Simulation summary

Within LAK on r2SCAN geometries, an In atom (bonded to 6 O; 3.01 Å from the defect) at an O vacancy holding two H (charge +2; as one H on metal and a hydroxyl; the missing O was bonded to 2 In and 2 Zn; nearest metals In at 1.9 Å, In at 2.1 Å, Zn at 2.4 Å, Zn at 3.1 Å and Ga at 3.6 Å) in low-density amorphous structure of InGaZnO4 at 5.53 grams per cubic centimetre (remark: such values missed their lab check, which had only other elements; a learned potential made the glass) is found to have a quadrupole coupling C_Q of ¹¹⁵In of 233 MHz.